First-principles data

With LAK + Landauer transport, we obtain for Ni at the [0001]-tilt Σ7 (21-30) symmetric grain boundary in hcp Ru (substituting for Ru, 1.64 solute atoms per nm²) (remark: the same calculation in r2SCAN missed its lab check on pure metals' clean boundaries; may not be converged) a solute contribution to the specific grain boundary resistance of -0.005 fΩ m², a specific resistance (resistance × area) of 0.574 fΩ m², an average electron reflection coefficient of 45.7 % and an area-normalized Landauer conductance of 0.7969 ×10¹⁵ S/m².
With LAK + Landauer transport, we obtain for Ti at the Σ3(110) twist GB in bcc Mo (substituting for Mo, 2.37 solute atoms per nm²) (remark: the same calculation in r2SCAN missed its lab check on pure metals' clean boundaries; the solute hardly binds there; the solute's site lies off the boundary plane; may not be converged) a solute contribution to the specific grain boundary resistance of 0.099 fΩ m², a specific resistance (resistance × area) of 0.891 fΩ m², an average electron reflection coefficient of 49.8 % and an area-normalized Landauer conductance of 0.5586 ×10¹⁵ S/m².